Simulation summary

ωB97M-V//ωB97X-D3(BJ) predicts that gaseous Hf(NMe2)3(SMe) (name: tris(dimethylamido)(methanethiolato)hafnium) has a N 2p character of the orbital vacated on vertical ionization of 56 %, a S 3p character of the orbital vacated on vertical ionization of 19 %, a H 1s character of the orbital vacated on vertical ionization of 15 %, a Hf 5d character of the orbital vacated on vertical ionization of 5 % and a r_rms (ionized orbital, vertical ionization) of 2.2 Å.
ωB97M-V//ωB97X-D3(BJ) gives gaseous Zr(NMe2)3(OSiH3) (name: tris(dimethylamido)(siloxo)zirconium) a N 2p character of the orbital vacated on vertical ionization of 68 %, a H 1s character of the orbital vacated on vertical ionization of 17 %, a Zr 4d character of the orbital vacated on vertical ionization of 8 % and a r_rms (ionized orbital, vertical ionization) of 1.6 Å.